{"formula": "amorphous In-Zn oxide (In:Zn = 1:3)", "case": "O atom (bonded to 1 In and 2 Zn; 3.28 Å from the defect) at an O vacancy with one H 3.2 Å away (charge -1; as H on metal; the missing O was bonded to 4 Zn; the metals nearest to the vacant site are Zn at 1.5 Å, Zn at 1.6 Å, Zn at 2.0 Å, Zn at 2.7 Å and Zn at 3.2 Å)", "xc": "r2SCAN meta-GGA", "remark": "not checked against measurements; a learned potential made the glass; it may ionize in a larger cell; metals trap two of the electrons, and in HSE06 such forms are almost never as stable as charge +1; without the cell's charged background, about 0.2 eV higher per unit of positive charge; with the core hole its sign may differ", "initial-state O 1s core-level shift (CLS) from the mean O binding energy in the defect-free film [eV]": -0.45, "defect-induced initial-state shift in the O 1s binding energy of the same atom [eV]": -0.11}
{"formula": "In-Ga-Zn oxide (amorphous, 1:2:1 metal atomic ratio)", "case": "O atom (bonded to 1 In and 2 Zn; 3.13 Å from the defect) at interstitial H (charge -1; as H on metal; nearest metals Ga at 1.6 Å, Ga at 2.7 Å, Ga at 2.9 Å, Zn at 3.2 Å and Zn at 3.4 Å)", "xc": "r2SCAN meta-GGA", "remark": "not checked against measurements; a learned potential made the glass; usually not the lowest form at this charge; without the cell's charged background, about 0.2 eV higher per unit of positive charge; with the core hole its sign may differ", "initial-state O 1s core-level shift (CLS) from the mean O binding energy in the defect-free film [eV]": -0.17, "defect-induced initial-state shift in the O 1s binding energy of the same atom [eV]": 0.10}
{"formula": "amorphous Ga-Zn oxide (Ga:Zn = 1:5)", "case": "O atom (bonded to 4 Zn; 3.69 Å from the defect) at an O vacancy holding one H (charge +1; as H on metal; the missing O was bonded to 1 Ga and 2 Zn; nearest metals Ga at 1.8 Å, Zn at 1.9 Å, Zn at 2.4 Å, Zn at 3.3 Å and Zn at 3.6 Å)", "xc": "r2SCAN meta-GGA", "remark": "not checked against measurements; a learned potential made the glass; without the cell's charged background, about 0.2 eV higher per unit of positive charge; with the core hole its sign may differ", "initial-state O 1s core-level shift (CLS) from the mean O binding energy in the defect-free film [eV]": 0.05, "defect-induced initial-state shift in the O 1s binding energy of the same atom [eV]": 0.10}
{"formula": "amorphous In-Ga-O with In:Ga = 3:1", "case": "O atom (bonded to 3 In and 1 Ga; to 2 In and 1 Ga without the defect; 3.65 Å from the defect) at an O vacancy holding two H (charge +2; as one H on metal and a hydroxyl; the missing O was bonded to 3 In and 1 Ga; nearest metals In at 2.1 Å, Ga at 2.2 Å, In at 2.2 Å, In at 2.5 Å and In at 3.4 Å)", "xc": "r2SCAN meta-GGA", "remark": "not checked against measurements; a learned potential made the glass; without the cell's charged background, about 0.2 eV higher per unit of positive charge; with the core hole its sign may differ", "initial-state O 1s core-level shift (CLS) from the mean O binding energy in the defect-free film [eV]": 0.43, "defect-induced initial-state shift in the O 1s binding energy of the same atom [eV]": 0.34}
{"formula": "In-Ga-Zn oxide (amorphous, 2:3:1 metal atomic ratio)", "case": "O atom (bonded to 3 In and 1 Zn; to 2 In and 1 Ga without the defect; 2.79 Å from the defect) at interstitial H (charge -1; as a hydroxyl; nearest metals In at 2.6 Å, Ga at 2.6 Å, In at 2.7 Å, Ga at 2.8 Å and In at 2.8 Å)", "xc": "r2SCAN meta-GGA", "remark": "not checked against measurements; a learned potential made the glass; metals trap two of the electrons, and in HSE06 such forms are almost never as stable as charge +1; includes a lasting rearrangement of the glass; without the cell's charged background, about 0.2 eV higher per unit of positive charge; with the core hole its sign may differ", "initial-state O 1s core-level shift (CLS) from the mean O binding energy in the defect-free film [eV]": -0.24, "defect-induced initial-state shift in the O 1s binding energy of the same atom [eV]": -0.06}
{"formula": "amorphous In-Ga oxide (In:Ga = 2:1)", "case": "O atom (bonded to 3 In and 1 Ga; 3.99 Å from the defect) (the lower in shift of 2 such) at interstitial H (charge -1; as H on metal; nearest metals Ga at 1.6 Å, In at 2.5 Å, In at 2.8 Å, In at 3.0 Å and Ga at 3.2 Å)", "xc": "r2SCAN meta-GGA", "remark": "not checked against measurements; a learned potential made the glass; usually not the lowest form at this charge; without the cell's charged background, about 0.2 eV higher per unit of positive charge; with the core hole its sign may differ", "initial-state O 1s core-level shift (CLS) from the mean O binding energy in the defect-free film [eV]": -0.58, "defect-induced initial-state shift in the O 1s binding energy of the same atom [eV]": -0.19}
{"formula": "amorphous In-Ga-Zn oxide (In:Ga:Zn = 4:1:1)", "case": "O atom (bonded to 3 In and 1 Ga; 3.15 Å from the defect) at an O vacancy (charge 0; the missing O was bonded to 4 In; nearest metals In at 1.8 Å, In at 2.1 Å, In at 2.2 Å, In at 2.8 Å and In at 3.5 Å)", "xc": "r2SCAN meta-GGA", "remark": "not checked against measurements; a learned potential made the glass; includes a lasting rearrangement of the glass; with the core hole its sign may differ", "initial-state O 1s core-level shift (CLS) from the mean O binding energy in the defect-free film [eV]": 0.62, "defect-induced initial-state shift in the O 1s binding energy of the same atom [eV]": 0.25}
{"formula": "amorphous In-Zn-O with In:Zn = 1:5", "case": "O atom (bonded to 4 Zn; 2.57 Å from the defect) at an O vacancy (charge 0; the missing O was bonded to 2 In and 2 Zn; nearest metals In at 1.7 Å, Zn at 1.9 Å, Zn at 2.1 Å, In at 2.9 Å and Zn at 3.2 Å)", "xc": "r2SCAN meta-GGA", "remark": "not checked against measurements; a learned potential made the glass; it may ionize in a larger cell; with the core hole its sign may differ", "initial-state O 1s core-level shift (CLS) from the mean O binding energy in the defect-free film [eV]": -0.10, "defect-induced initial-state shift in the O 1s binding energy of the same atom [eV]": 0.23}
{"formula": "amorphous In-Zn-O with In:Zn = 5:1", "case": "O atom (bonded to 1 In and 3 Zn; 3.27 Å from the defect) at an O vacancy (charge 0; the missing O was bonded to 3 In and 1 Zn; nearest metals In at 2.0 Å, In at 2.2 Å, In at 2.5 Å, Zn at 3.3 Å and In at 3.5 Å)", "xc": "r2SCAN meta-GGA", "remark": "not checked against measurements; a learned potential made the glass; it may ionize in a larger cell; with the core hole its sign may differ", "initial-state O 1s core-level shift (CLS) from the mean O binding energy in the defect-free film [eV]": 0.05, "defect-induced initial-state shift in the O 1s binding energy of the same atom [eV]": -0.04}
{"formula": "amorphous-phase InGaZnO₄", "case": "O atom (bonded to 3 In and 1 Zn; 2.70 Å from the defect) at an O vacancy holding one H (charge -1; as H on metal; the missing O was bonded to 2 Ga and 1 Zn; nearest metals Ga at 1.5 Å, Ga at 1.5 Å, Zn at 2.0 Å, Zn at 3.8 Å and In at 3.8 Å)", "xc": "r2SCAN meta-GGA", "remark": "not checked against measurements; a learned potential made the glass; metals trap two of the electrons, and in HSE06 such forms are almost never as stable as charge +1; without the cell's charged background, about 0.2 eV higher per unit of positive charge; with the core hole its sign may differ", "initial-state O 1s core-level shift (CLS) from the mean O binding energy in the defect-free film [eV]": -0.07, "defect-induced initial-state shift in the O 1s binding energy of the same atom [eV]": -0.36}
{"formula": "In-Ga-Zn oxide (amorphous, 2:1:1 metal atomic ratio)", "case": "O atom (bonded to 3 In and 1 Ga; 3.16 Å from the defect) at interstitial H (charge -1; as H on metal; nearest metals In at 1.8 Å, In at 1.9 Å, Zn at 2.7 Å, Zn at 3.0 Å and In at 3.2 Å)", "xc": "r2SCAN meta-GGA", "remark": "not checked against measurements; a learned potential made the glass; usually not the lowest form at this charge; without the cell's charged background, about 0.2 eV higher per unit of positive charge; with the core hole its sign may differ", "initial-state O 1s core-level shift (CLS) from the mean O binding energy in the defect-free film [eV]": -0.36, "defect-induced initial-state shift in the O 1s binding energy of the same atom [eV]": 0.27}
{"formula": "amorphous Ga-Zn-O with Ga:Zn = 1:1", "case": "O atom (bonded to 1 Ga and 2 Zn; 2.86 Å from the defect) at an O vacancy holding one H (charge +1; as H on metal; the missing O was bonded to 2 Ga and 1 Zn; nearest metals Ga at 1.8 Å, Zn at 2.1 Å, Ga at 2.8 Å, Zn at 2.9 Å and Ga at 3.2 Å)", "xc": "r2SCAN meta-GGA", "remark": "not checked against measurements; a learned potential made the glass; without the cell's charged background, about 0.2 eV higher per unit of positive charge; with the core hole its sign may differ", "initial-state O 1s core-level shift (CLS) from the mean O binding energy in the defect-free film [eV]": -0.48, "defect-induced initial-state shift in the O 1s binding energy of the same atom [eV]": 0.01}
{"formula": "amorphous Ga-Zn-O with Ga:Zn = 1:2", "case": "O atom (bonded to 1 Ga and 2 Zn; 3.44 Å from the defect) at interstitial H (charge -1; as H on metal; nearest metals Ga at 1.6 Å, Zn at 2.9 Å, Zn at 3.1 Å, Ga at 3.2 Å and Zn at 3.4 Å)", "xc": "r2SCAN meta-GGA", "remark": "not checked against measurements; a learned potential made the glass; usually not the lowest form at this charge; without the cell's charged background, about 0.2 eV higher per unit of positive charge; with the core hole its sign may differ", "initial-state O 1s core-level shift (CLS) from the mean O binding energy in the defect-free film [eV]": -0.15, "defect-induced initial-state shift in the O 1s binding energy of the same atom [eV]": 0.06}
{"formula": "In-Ga-Zn oxide (amorphous, 3:1:1 metal atomic ratio)", "case": "O atom (bonded to 4 In; 3.78 Å from the defect) at an O vacancy with one H 2.9 Å away (charge -1; as H on metal; the missing O was bonded to 2 In, 1 Ga and 1 Zn; the metals nearest to the vacant site are In at 1.4 Å, Ga at 1.7 Å, In at 2.5 Å, Zn at 2.5 Å and In at 3.6 Å)", "xc": "r2SCAN meta-GGA", "remark": "not checked against measurements; a learned potential made the glass; metals trap two of the electrons, and in HSE06 such forms are almost never as stable as charge +1; without the cell's charged background, about 0.2 eV higher per unit of positive charge; with the core hole its sign may differ", "initial-state O 1s core-level shift (CLS) from the mean O binding energy in the defect-free film [eV]": 0.14, "defect-induced initial-state shift in the O 1s binding energy of the same atom [eV]": 0.29}
{"formula": "In-Ga-Zn oxide (amorphous, 3:2:1 metal atomic ratio)", "case": "O atom (bonded to 3 Ga; 2.48 Å from the defect) at interstitial H (charge -1; as a hydroxyl; nearest metals Ga at 2.3 Å, Ga at 2.6 Å, Zn at 2.6 Å, Ga at 2.7 Å and In at 2.9 Å)", "xc": "r2SCAN meta-GGA", "remark": "not checked against measurements; a learned potential made the glass; it may ionize in a larger cell; metals trap two of the electrons, and in HSE06 such forms are almost never as stable as charge +1; without the cell's charged background, about 0.2 eV higher per unit of positive charge; with the core hole its sign may differ", "initial-state O 1s core-level shift (CLS) from the mean O binding energy in the defect-free film [eV]": 0.36, "defect-induced initial-state shift in the O 1s binding energy of the same atom [eV]": -0.25}
{"formula": "In-Ga-Zn oxide (amorphous, 2:1:3 metal atomic ratio)", "case": "O atom (bonded to 1 In, 1 Ga and 2 Zn; 2.86 Å from the defect) at an O vacancy holding one H (charge -1; as H on metal; the missing O was bonded to 1 In, 1 Ga and 1 Zn; nearest metals Zn at 1.7 Å, Ga at 1.7 Å, In at 2.3 Å, In at 2.8 Å and Zn at 3.2 Å)", "xc": "r2SCAN meta-GGA", "remark": "not checked against measurements; a learned potential made the glass; it may ionize in a larger cell; metals trap two of the electrons, and in HSE06 such forms are almost never as stable as charge +1; without the cell's charged background, about 0.2 eV higher per unit of positive charge; with the core hole its sign may differ", "initial-state O 1s core-level shift (CLS) from the mean O binding energy in the defect-free film [eV]": 0.51, "defect-induced initial-state shift in the O 1s binding energy of the same atom [eV]": 0.18}
{"formula": "amorphous In-Ga-O with In:Ga = 1:2", "case": "O atom (bonded to 1 In and 2 Ga; 3.22 Å from the defect) at an O vacancy holding one H (charge -1; as H on metal; the missing O was bonded to 3 Ga; nearest metals Ga at 1.6 Å, In at 2.2 Å, Ga at 2.3 Å, Ga at 2.9 Å and Ga at 3.4 Å)", "xc": "r2SCAN meta-GGA", "remark": "not checked against measurements; a learned potential made the glass; metals trap two of the electrons, and in HSE06 such forms are almost never as stable as charge +1; without the cell's charged background, about 0.2 eV higher per unit of positive charge; with the core hole its sign may differ", "initial-state O 1s core-level shift (CLS) from the mean O binding energy in the defect-free film [eV]": -0.22, "defect-induced initial-state shift in the O 1s binding energy of the same atom [eV]": -0.37}
{"formula": "amorphous In-Ga-O with In:Ga = 1:1", "case": "O atom (bonded to 1 In and 2 Ga; 3.90 Å from the defect) at an O vacancy holding one H (charge -1; as H on metal; the missing O was bonded to 2 In and 1 Ga; nearest metals Ga at 1.5 Å, In at 1.8 Å, In at 2.3 Å, Ga at 3.0 Å and Ga at 3.3 Å)", "xc": "r2SCAN meta-GGA", "remark": "not checked against measurements; a learned potential made the glass; it may ionize in a larger cell; metals trap two of the electrons, and in HSE06 such forms are almost never as stable as charge +1; without the cell's charged background, about 0.2 eV higher per unit of positive charge; with the core hole its sign may differ", "initial-state O 1s core-level shift (CLS) from the mean O binding energy in the defect-free film [eV]": 0.55, "defect-induced initial-state shift in the O 1s binding energy of the same atom [eV]": 0.24}
{"formula": "amorphous Ga-Zn-O with Ga:Zn = 2:1", "case": "O atom (bonded to 3 Ga; 2.53 Å from the defect) at an O vacancy (charge +2; the missing O was bonded to 2 Ga and 1 Zn; nearest metals Zn at 1.9 Å, Ga at 1.9 Å, Ga at 3.0 Å, Zn at 3.3 Å and Ga at 3.5 Å)", "xc": "r2SCAN meta-GGA", "remark": "not checked against measurements; a learned potential made the glass; without the cell's charged background, about 0.2 eV higher per unit of positive charge; with the core hole its sign may differ", "initial-state O 1s core-level shift (CLS) from the mean O binding energy in the defect-free film [eV]": 0.92, "defect-induced initial-state shift in the O 1s binding energy of the same atom [eV]": 0.92}
{"formula": "amorphous-phase Ga₂O₃", "case": "O atom (bonded to 3 Ga; 3.00 Å from the defect) at an O vacancy (charge 0; the missing O was bonded to 3 Ga; nearest metals Ga at 1.6 Å, Ga at 1.8 Å, Ga at 2.1 Å, Ga at 3.1 Å and Ga at 3.3 Å)", "xc": "r2SCAN meta-GGA", "remark": "not checked against measurements; a learned potential made the glass; with the core hole its sign may differ", "initial-state O 1s core-level shift (CLS) from the mean O binding energy in the defect-free film [eV]": 0.13, "defect-induced initial-state shift in the O 1s binding energy of the same atom [eV]": -0.27}
{"formula": "amorphous In-Ga-O with In:Ga = 1:5", "case": "O atom (bonded to 1 In and 2 Ga; 3.77 Å from the defect) at interstitial H (charge -1; as H on metal; nearest metals Ga at 1.5 Å, Ga at 3.0 Å, Ga at 3.0 Å, Ga at 3.2 Å and Ga at 3.3 Å)", "xc": "r2SCAN meta-GGA", "remark": "not checked against measurements; a learned potential made the glass; usually not the lowest form at this charge; without the cell's charged background, about 0.2 eV higher per unit of positive charge; with the core hole its sign may differ", "initial-state O 1s core-level shift (CLS) from the mean O binding energy in the defect-free film [eV]": 0.04, "defect-induced initial-state shift in the O 1s binding energy of the same atom [eV]": -0.14}
{"formula": "amorphous In-Ga-Zn oxide (In:Ga:Zn = 1:1:2)", "case": "O atom (bonded to 2 Ga and 1 Zn; 3.19 Å from the defect) at an O vacancy (charge +2; the missing O was bonded to 4 Zn; nearest metals Zn at 2.2 Å, Zn at 2.5 Å, Zn at 2.6 Å, Ga at 3.3 Å and Ga at 3.6 Å)", "xc": "r2SCAN meta-GGA", "remark": "not checked against measurements; a learned potential made the glass; without the cell's charged background, about 0.2 eV higher per unit of positive charge; with the core hole its sign may differ", "initial-state O 1s core-level shift (CLS) from the mean O binding energy in the defect-free film [eV]": 0.34, "defect-induced initial-state shift in the O 1s binding energy of the same atom [eV]": 0.19}
{"formula": "amorphous In-Ga-Zn oxide (In:Ga:Zn = 1:3:6)", "case": "O atom (of a hydroxyl; neighbours Zn at 1.95 Å (which has 3 O), Zn at 2.00 Å (4 O), Zn at 2.22 Å (5 O); H at 0.976 Å; 0.98 Å from the defect) at interstitial H (charge -1; as a hydroxyl; nearest metals Zn at 2.4 Å, Ga at 2.4 Å, Zn at 2.5 Å, Zn at 2.6 Å and Ga at 2.6 Å)", "xc": "r2SCAN meta-GGA", "remark": "not checked against measurements; a learned potential made the glass; metals trap two of the electrons, and in HSE06 such forms are almost never as stable as charge +1; includes a lasting rearrangement of the glass; without the cell's charged background, about 0.2 eV higher per unit of positive charge; with the core hole its sign may differ", "initial-state O 1s core-level shift (CLS) from the mean O binding energy in the defect-free film [eV]": 0.05, "defect-induced initial-state shift in the O 1s binding energy of the same atom [eV]": 0.21}
{"formula": "In-Ga-Zn oxide (amorphous, 2:1:2 metal atomic ratio)", "case": "O atom (bonded to 2 In, 1 Ga and 1 Zn; 3.59 Å from the defect) at an O vacancy (charge +2; the missing O was bonded to 2 In, 1 Ga and 1 Zn; nearest metals Ga at 1.6 Å, Zn at 2.1 Å, In at 2.6 Å, In at 2.8 Å and Zn at 3.4 Å)", "xc": "r2SCAN meta-GGA", "remark": "not checked against measurements; a learned potential made the glass; without the cell's charged background, about 0.2 eV higher per unit of positive charge; with the core hole its sign may differ", "initial-state O 1s core-level shift (CLS) from the mean O binding energy in the defect-free film [eV]": 0.55, "defect-induced initial-state shift in the O 1s binding energy of the same atom [eV]": 0.06}
{"formula": "amorphous In-Zn-O with In:Zn = 1:2", "case": "O atom (bonded to 1 In and 3 Zn; 3.77 Å from the defect) at an O vacancy (charge 0; the missing O was bonded to 2 In and 2 Zn; nearest metals In at 1.8 Å, Zn at 1.8 Å, Zn at 2.5 Å, In at 2.7 Å and Zn at 3.1 Å)", "xc": "r2SCAN meta-GGA", "remark": "not checked against measurements; a learned potential made the glass; with the core hole its sign may differ", "initial-state O 1s core-level shift (CLS) from the mean O binding energy in the defect-free film [eV]": 0.29, "defect-induced initial-state shift in the O 1s binding energy of the same atom [eV]": 0.04}
{"formula": "amorphous In-Ga-Zn oxide (In:Ga:Zn = 1:3:2)", "case": "O atom (bonded to 2 Ga and 1 Zn; 2.24 Å from the defect) at interstitial H (charge -1; as a hydroxyl; nearest metals Ga at 2.4 Å, Ga at 2.7 Å, Ga at 2.7 Å, In at 2.7 Å and In at 2.8 Å)", "xc": "r2SCAN meta-GGA", "remark": "not checked against measurements; a learned potential made the glass; metals trap two of the electrons, and in HSE06 such forms are almost never as stable as charge +1; without the cell's charged background, about 0.2 eV higher per unit of positive charge; with the core hole its sign may differ", "initial-state O 1s core-level shift (CLS) from the mean O binding energy in the defect-free film [eV]": 0.00, "defect-induced initial-state shift in the O 1s binding energy of the same atom [eV]": 0.16}
{"formula": "amorphous Ga-Zn-O with Ga:Zn = 5:1", "case": "O atom (bonded to 3 Ga; 3.10 Å from the defect) at interstitial H (charge -1; as a hydroxyl; nearest metals Ga at 2.5 Å, Zn at 2.5 Å, Ga at 2.6 Å, Ga at 2.7 Å and Ga at 2.9 Å)", "xc": "r2SCAN meta-GGA", "remark": "not checked against measurements; a learned potential made the glass; metals trap two of the electrons; without the cell's charged background, about 0.2 eV higher per unit of positive charge; with the core hole its sign may differ", "initial-state O 1s core-level shift (CLS) from the mean O binding energy in the defect-free film [eV]": 0.50, "defect-induced initial-state shift in the O 1s binding energy of the same atom [eV]": 0.13}
{"formula": "In-Ga-Zn oxide (amorphous, 5:1:6 metal atomic ratio)", "case": "O atom (bonded to 1 In and 2 Zn; 2.84 Å from the defect) at an O vacancy with one H 2.7 Å away (charge -1; as H on metal; the missing O was bonded to 1 In and 3 Zn; the metals nearest to the vacant site are Zn at 1.6 Å, Zn at 1.8 Å, In at 2.0 Å, Zn at 2.2 Å and Zn at 3.1 Å)", "xc": "r2SCAN meta-GGA", "remark": "not checked against measurements; a learned potential made the glass; it may ionize in a larger cell; metals trap two of the electrons, and in HSE06 such forms are almost never as stable as charge +1; without the cell's charged background, about 0.2 eV higher per unit of positive charge; with the core hole its sign may differ", "initial-state O 1s core-level shift (CLS) from the mean O binding energy in the defect-free film [eV]": -0.06, "defect-induced initial-state shift in the O 1s binding energy of the same atom [eV]": -0.12}
{"formula": "In-Ga-Zn oxide (amorphous, 1:4:1 metal atomic ratio)", "case": "O atom (bonded to 1 In, 1 Ga and 1 Zn; 3.44 Å from the defect) at an O vacancy holding one H (charge +1; as H on metal; the missing O was bonded to 2 Ga; nearest metals Ga at 1.8 Å, Ga at 2.4 Å, Zn at 2.7 Å, Ga at 2.9 Å and Zn at 3.0 Å)", "xc": "r2SCAN meta-GGA", "remark": "not checked against measurements; a learned potential made the glass; without the cell's charged background, about 0.2 eV higher per unit of positive charge; with the core hole its sign may differ", "initial-state O 1s core-level shift (CLS) from the mean O binding energy in the defect-free film [eV]": -0.33, "defect-induced initial-state shift in the O 1s binding energy of the same atom [eV]": 0.10}
{"formula": "In-Ga-Zn oxide (amorphous, 3:1:2 metal atomic ratio)", "case": "O atom (bonded to 1 In, 1 Ga and 1 Zn; to 1 In, 1 Ga and 2 Zn without the defect; 2.65 Å from the defect) at two interstitial H from a split H2 (charge 0; as one H on metal and a hydroxyl; the metals nearest to either H are Zn at 1.6 Å, Zn at 1.9 Å, Ga at 2.3 Å, Zn at 2.5 Å and In at 2.7 Å)", "xc": "r2SCAN meta-GGA", "remark": "not checked against measurements; a learned potential made the glass; includes a lasting rearrangement of the glass; with the core hole its sign may differ", "initial-state O 1s core-level shift (CLS) from the mean O binding energy in the defect-free film [eV]": 0.17, "defect-induced initial-state shift in the O 1s binding energy of the same atom [eV]": -0.42}
{"formula": "amorphous-phase In₂O₃", "case": "O atom (bonded to 4 In; 2.77 Å from the defect) at interstitial H (charge -1; as H on metal; nearest metals In at 1.7 Å, In at 2.2 Å, In at 2.6 Å, In at 2.8 Å and In at 2.9 Å)", "xc": "r2SCAN meta-GGA", "remark": "not checked against measurements; a learned potential made the glass; usually not the lowest form at this charge; without the cell's charged background, about 0.2 eV higher per unit of positive charge; with the core hole its sign may differ", "initial-state O 1s core-level shift (CLS) from the mean O binding energy in the defect-free film [eV]": 0.20, "defect-induced initial-state shift in the O 1s binding energy of the same atom [eV]": -0.16}